## amorphous HfO2 with 6.7 OH per nm², Hf atom (in C6H17HfN2O; bonded to O and 2 N, and to 3 O of the surface) of the adsorbed product of the step O-Hf(NEtMe)3* + H2O → O-Hf(NEtMe)2(OH)* + HNEtMe (earlier: Hf(NEtMe)4 binds at O-H and loses NEtMe as HNEtMe), coverage 0.84 per nm²
HSE06 ΔSCF on r²SCAN+rVV10 geometries results
remark: not checked against measurements; one small patch, and a learned potential made the glass; the product may have lower forms; less sure for a transition metal in a compound
Hf 4f7/2 binding energy shift relative to Hf bonded to 4 N in gas-phase Hf(NEtMe)4: -0.22 eV